{"compound": "H in place of one Mo atom in the top plane of the stepped Mo(321) surface", "system": "H sits at the side of the vacancy, whose formation is included", "method": "rev-vdW-DF2", "remark": "this method missed its lab check on pure metals", "H-for-Mo substitution energy vs. ½ H2(g) and bulk Mo [eV]": -0.30, "segregation energy relative to the equivalent site 4.0 Å below the surface (negative if this site is favored) [eV]": -2.81}
{"compound": "Nb-substituted IrSi(011) (Si-terminated, one Si → Nb, site depth 2.7 Å)", "system": "axes b < a < c", "method": "RPBE on rescaled rev-vdW-DF2 geometries", "remark": "the same calculation in rev-vdW-DF2 missed its lab check on pure metals; a whole plane shifted sideways, so it may depend on the slab's size", "formation energy of substitutional Nb on the Si site (referenced to the elemental solids) [eV]": 0.72}
{"compound": "single Pd-for-Ti substitution 4.2 Å deep in the Si-terminated C49-TiSi2(021) slab", "system": "axes a < c < b", "method": "r2SCAN+rVV10 on rescaled rev-vdW-DF2 geometries", "remark": "the same calculation in rev-vdW-DF2 missed its lab check on pure metals; the real surface would probably be partly covered by its own adatoms", "formation energy of substitutional Pd on the Ti site (referenced to the elemental solids) [eV]": 2.81, "segregation energy relative to the equivalent site 4.5 Å below the surface (negative if this site is favored) [eV]": 0.13}
{"compound": "one Ru atom filling a single Si vacancy 5.1 Å beneath the Si/Ti-terminated (0001) facet of Ti5Si3", "method": "rev-vdW-DF2", "remark": "this method missed its lab check on pure metals; run without spin, though it may be magnetic", "formation energy of substitutional Ru on the Si site (referenced to the elemental solids) [eV]": 1.67}
{"compound": "Ag in place of one Ru atom in the top plane of the Ru(10-11) surface", "method": "rev-vdW-DF2", "remark": "this method missed its lab check on pure metals", "formation energy of substitutional Ag on the Ru site (referenced to the elemental solids) [eV]": -0.05, "segregation energy relative to the equivalent site 4.4 Å below the surface (negative if this site is favored) [eV]": -1.82}
{"compound": "Zr in place of one Mo atom 2.4 Å below the Si-terminated hexagonal MoSi2(10-11) surface", "method": "rev-vdW-DF2", "remark": "this method missed its lab check on pure metals", "formation energy of substitutional Zr on the Mo site (referenced to the elemental solids) [eV]": 0.25, "segregation energy relative to the equivalent site 4.6 Å below the surface (negative if this site is favored) [eV]": 0.15}